DFT results

1. the first transition state in the aqueous oxidation of the Si-Si bond of SiH(OSiH3)(SiH3)-SiH3 (a cluster model of silicon's native oxide) by H2SO5, 3 further explicit waters, etchant at 1 mol/L, its parts already together, multistep oxidation; at this point: Si-O forms and H transfer: ωB97M-V/SMD//B3LYP-D4 Wiberg bond index (WBI) for the Si-Si bond to the departing group 0.97, q_IAO(central Si) 0.62 e, partial charge on the leaving silicon from intrinsic atomic orbital analysis 0.42 e, Si-O Wiberg bond order (forming bond) 0.16
2. first transition state in the aqueous oxidation of the Si-Si bond of SiHF2-SiH3 (a cluster model of silicon) by H2O2 with HF, 3 further explicit waters, etchant at 1 mol/L, its parts already together, multistep oxidation; at this point: Si-O forms and H transfer: ωB97M-V/SMD//B3LYP-D4 Wiberg bond index (WBI) for the Si-Si bond to the departing group 0.91, q_IAO(central Si) 1.30 e, partial charge on the leaving silicon from intrinsic atomic orbital analysis 0.31 e, Si-O Wiberg bond order (forming bond) 0.38
3. second transition state in the aqueous cleavage of the Si-Si bond of SiF3-SiH2OH (a cluster model of silicon) by HF, 3 further explicit waters, etchant at 1 mol/L, associative path; at this point: Si-Si breaks and 3 H transfers: ωB97M-V/SMD//B3LYP-D4 Wiberg bond index (WBI) for the Si-Si bond to the departing group 0.10, q_IAO(central Si) 2.04 e, partial charge on the leaving silicon from intrinsic atomic orbital analysis 0.16 e
4. first transition state in the aqueous cleavage of the Si-Si bond of Si(OH)2-Si on an edge of a ten-atom cage cut from silicon and capped with H, as on a (100) face (a cluster model of silicon) by HF with H3O⁺, 3 further explicit waters, etchant at 1 mol/L, its parts already together, associative path; at this point: Si-F forms and 2 H transfers: ωB97M-V/SMD//B3LYP-D4 Wiberg bond index (WBI) for the Si-Si bond to the departing group 0.92, q_IAO(central Si) 1.18 e, partial charge on the leaving silicon from intrinsic atomic orbital analysis -0.02 e, Si-F Wiberg bond order (forming bond) 0.22
5. second intermediate in the aqueous cleavage of the Si-Si bond of SiH(SiH3)2-SiH3 (a cluster model of silicon) by OH⁻, no further explicit waters, etchant at 1 mol/L, associative path; at this point: with the bond broken and a new group on the center: ωB97M-V/SMD//B3LYP-D4 Wiberg bond index (WBI) for the Si-Si bond to the departing group 0.04, q_IAO(central Si) 0.69 e, partial charge on the leaving silicon from intrinsic atomic orbital analysis -0.27 e, Wiberg bond index (WBI) for the new Si-O bond 0.76
6. first intermediate (INT1) of the F⁻-induced Si-Si bond cleavage in SiF3-SiH(SiH3)2 (silicon cluster model) in water, 3 further explicit waters, etchant at 1 mol/L, associative path; at this point: adduct: ωB97M-V/SMD//B3LYP-D4 Wiberg bond index (WBI) for the Si-Si bond to the departing group 0.87, q_IAO(central Si) 1.71 e, partial charge on the leaving silicon from intrinsic atomic orbital analysis -0.10 e
7. first intermediate in the aqueous cleavage of the Si-Si bond of SiH2-Si on an edge of a ten-atom cage cut from silicon and capped with H, as on a (100) face (a cluster model of silicon) by HF, 3 further explicit waters, etchant at 1 mol/L, associative path; at this point: adduct: ωB97M-V/SMD//B3LYP-D4 Wiberg bond index (WBI) for the Si-Si bond to the departing group 0.79, q_IAO(central Si) 0.57 e, partial charge on the leaving silicon from intrinsic atomic orbital analysis -0.09 e, Wiberg bond index (WBI) for the new Si-F bond 0.29
8. the first transition state in the aqueous cleavage of the Si-Si bond of SiF-Si at a corner of a ten-atom cage cut from silicon and capped with H, as on a (111) face (a cluster model of silicon) by F⁻ with NH4⁺, 3 further explicit waters, etchant at 1 mol/L, its parts already together, associative path; at this point: Si-F forms: ωB97M-V/SMD//B3LYP-D4 Wiberg bond index (WBI) for the Si-Si bond to the departing group 0.95, q_IAO(central Si) 0.71 e, partial charge on the leaving silicon from intrinsic atomic orbital analysis 0.19 e, Si-F Wiberg bond order (forming bond) 0.20
9. second transition state in the aqueous oxidation of the Si-Si bond of SiH(SiH3)F-SiH3 (a cluster model of silicon) by H2O2 with HF, 3 further explicit waters, etchant at 1 mol/L, its parts already together, multistep oxidation; at this point: 2 Si-O bonds form, Si-Si breaks and O-O breaks: ωB97M-V/SMD//B3LYP-D4 Wiberg bond index (WBI) for the Si-Si bond to the departing group 0.77, q_IAO(central Si) 0.86 e, partial charge on the leaving silicon from intrinsic atomic orbital analysis 0.37 e, Si-O Wiberg bond order (forming bond) 0.05
10. TS2 of Si–Si bond oxidation by HO2⁻(aq), SiF3–SiH2F silicon model cluster, 3 further explicit waters, etchant at 1 mol/L, multistep oxidation; at this point: Si-O forms, Si-O breaks and H transfer: ωB97M-V/SMD//B3LYP-D4 Wiberg bond index (WBI) for the Si-Si bond to the departing group 0.86, q_IAO(central Si) 1.61 e, partial charge on the leaving silicon from intrinsic atomic orbital analysis 0.78 e
11. intermediate in the aqueous oxidation of the Si-Si bond of SiF3-SiH2BH3⁻ (a cluster model of boron-doped silicon) by HO2⁻, 3 further explicit waters, etchant at 1 mol/L, multistep oxidation; at this point: adduct: ωB97M-V/SMD//B3LYP-D4 (remark: continuum solvation is poor at so high a charge) Wiberg bond index (WBI) for the Si-Si bond to the departing group 0.88, q_IAO(central Si) 1.60 e, partial charge on the leaving silicon from intrinsic atomic orbital analysis 0.24 e, Wiberg bond index (WBI) for the new Si-O bond 0.54
12. intermediate in the aqueous oxidation of the Si-Si bond of SiH(OSiH3)(SiH3)-SiH3 (a cluster model of silicon's native oxide) by H2O2 with F⁻, 3 further explicit waters, etchant at 1 mol/L, its parts already together, multistep oxidation; at this point: adduct: ωB97M-V/SMD//B3LYP-D4 Wiberg bond index (WBI) for the Si-Si bond to the departing group 0.94, q_IAO(central Si) 0.69 e, partial charge on the leaving silicon from intrinsic atomic orbital analysis 0.33 e
13. intermediate in the aqueous cleavage of the Si-Si bond of Si(OH)3-SiH2F (a cluster model of silicon) by F⁻, 3 further explicit waters, etchant at 1 mol/L, associative path; at this point: adduct: ωB97M-V/SMD//B3LYP-D4 Wiberg bond index (WBI) for the Si-Si bond to the departing group 0.84, q_IAO(central Si) 1.55 e, partial charge on the leaving silicon from intrinsic atomic orbital analysis 0.77 e, Wiberg bond index (WBI) for the new Si-F bond 0.41
14. first transition state in the aqueous cleavage of the Si-Si bond of SiH(OSiH3)(SiH3)-SiH3 (a cluster model of silicon's native oxide) by OH⁻ with N(CH3)4⁺, 3 further explicit waters, etchant at 1 mol/L, its parts already together, associative path; at this point: Si-O forms and H transfer: ωB97M-V/SMD//B3LYP-D4 Wiberg bond index (WBI) for the Si-Si bond to the departing group 0.97, q_IAO(central Si) 0.66 e, partial charge on the leaving silicon from intrinsic atomic orbital analysis 0.38 e, Si-O Wiberg bond order (forming bond) 0.13
15. intermediate in the aqueous oxidation of the Si-Si bond of SiF3-Si(SiH3)2GeH3 (a cluster model of SiGe) by HO2⁻, 3 further explicit waters, etchant at 1 mol/L, multistep oxidation; at this point: adduct: ωB97M-V/SMD//B3LYP-D4 Wiberg bond index (WBI) for the Si-Si bond to the departing group 0.82, q_IAO(central Si) 1.70 e, partial charge on the leaving silicon from intrinsic atomic orbital analysis -0.23 e, Wiberg bond index (WBI) for the new Si-O bond 0.55
16. intermediate in the aqueous oxidation of the Si-Si bond of SiF-Si at a corner of a ten-atom cage cut from silicon and capped with H, as on a (111) face (a cluster model of silicon) by H2O2 with HF, 3 further explicit waters, etchant at 1 mol/L, its parts already together, multistep oxidation; at this point: adduct: ωB97M-V/SMD//B3LYP-D4 (remark: a structure keeps a stray imaginary mode) Wiberg bond index (WBI) for the Si-Si bond to the departing group 0.75, q_IAO(central Si) 0.77 e, partial charge on the leaving silicon from intrinsic atomic orbital analysis 0.08 e, Wiberg bond index (WBI) for the new Si-O bond 0.59
17. first transition state in the aqueous oxidation of the Si-Si bond of SiHF-Si on an edge of a ten-atom cage cut from silicon and capped with H, as on a (100) face (a cluster model of silicon) by ClO⁻, 3 further explicit waters, etchant at 1 mol/L, multistep oxidation; at this point: Si-O forms: ωB97M-V/SMD//B3LYP-D4 Wiberg bond index (WBI) for the Si-Si bond to the departing group 0.96, q_IAO(central Si) 0.76 e, partial charge on the leaving silicon from intrinsic atomic orbital analysis 0.01 e, Si-O Wiberg bond order (forming bond) 0.10
18. first saddle point on the aqueous pathway for Si-Si bond cleavage in SiH(SiH3)2-SiH3 (Si cluster model) by OH⁻, 2 further explicit waters, etchant at 1 mol/L, associative path; at this point: Si-O forms: ωB97M-V/SMD//B3LYP-D4 Wiberg bond index (WBI) for the Si-Si bond to the departing group 0.98, q_IAO(central Si) 0.14 e, partial charge on the leaving silicon from intrinsic atomic orbital analysis 0.40 e, Si-O Wiberg bond order (forming bond) 0.18
19. the first transition state in the aqueous cleavage of the Si-Si bond of Si(OH)3-Si(GeH3)3 (a cluster model of SiGe) by HF, 3 further explicit waters, etchant at 1 mol/L, associative path; at this point: Si-F forms and H transfer: ωB97M-V/SMD//B3LYP-D4 Wiberg bond index (WBI) for the Si-Si bond to the departing group 0.86, q_IAO(central Si) 1.58 e, partial charge on the leaving silicon from intrinsic atomic orbital analysis -0.12 e, Si-F Wiberg bond order (forming bond) 0.20
20. the intermediate in the aqueous oxidation of the Si-Si bond of SiH3-SiH3 (a cluster model of silicon) by H2O2 with HCl, 3 further explicit waters, etchant at 1 mol/L, its parts already together, multistep oxidation; at this point: adduct: ωB97M-V/SMD//B3LYP-D4 Wiberg bond index (WBI) for the Si-Si bond to the departing group 0.98, q_IAO(central Si) 0.48 e, partial charge on the leaving silicon from intrinsic atomic orbital analysis 0.35 e, Wiberg bond index (WBI) for the new Si-O bond 0.22
21. second transition state in the aqueous cleavage of the Si-Si bond of SiF3-SiH2PH2 (a cluster model of phosphorus-doped silicon) by F⁻, 3 further explicit waters, etchant at 1 mol/L, associative path; at this point: Si-O forms: ωB97M-V/SMD//B3LYP-D4 Wiberg bond index (WBI) for the Si-Si bond to the departing group 0.85, q_IAO(central Si) 1.68 e, partial charge on the leaving silicon from intrinsic atomic orbital analysis 0.26 e, Si-O Wiberg bond order (forming bond) 0.14
22. second intermediate in the aqueous oxidation of the Si-Si bond of Si(OH)3-Si(SiH3)2GeH3 (a cluster model of SiGe) by peracetic acid, 3 further explicit waters, etchant at 1 mol/L, multistep oxidation; at this point: adduct: ωB97M-V/SMD//B3LYP-D4 Wiberg bond index (WBI) for the Si-Si bond to the departing group 0.81, q_IAO(central Si) 1.55 e, partial charge on the leaving silicon from intrinsic atomic orbital analysis -0.23 e